DFT results

Calculations on monoclinic Sn3CdZnO8 (Cm, No. 8) with r2SCAN yield a smallest first-neighbour distance of tin of 2.012 Å and a maximum first-shell bond length around tin of 2.111 Å.
With r2SCAN+D3(BJ), we obtain for monoclinic SnHfS2Se2 (Cm, No. 8) a smallest first-neighbour distance of tin of 2.596 Å and a maximum first-shell bond length around tin of 2.716 Å.
Calculations on monoclinic Sn3Ca2O8 (C2/m, No. 12) with r2SCAN yield a smallest first-neighbour distance of tin of 2.039 Å and a maximum first-shell bond length around tin of 2.162 Å.
Calculations on monoclinic Sn2Si3C3 (Pm, No. 6) with r2SCAN yield a smallest first-neighbour distance of tin of 2.337 Å and a maximum first-shell bond length around tin of 3.346 Å.
Calculations on monoclinic SnMgO3 (P2_1/m, No. 11) with HSE06 yield a smallest first-neighbour distance of tin of 2.000 Å and a maximum first-shell bond length around tin of 2.171 Å.
Calculations on Sn2PbGeSe8 (P2/m) with rVV10 yield a smallest first-neighbour distance of tin of 2.778 Å and a maximum first-shell bond length around tin of 2.869 Å.
Calculations on Cu10SnGe (C2/m) with r2SCAN yield a smallest first-neighbour distance of tin of 2.624 Å and a maximum first-shell bond length around tin of 2.694 Å.
With r2SCAN, we obtain for Sc6Sn2SiTe3 (C2/m) a smallest first-neighbour distance of tin of 2.881 Å and a maximum first-shell bond length around tin of 2.887 Å.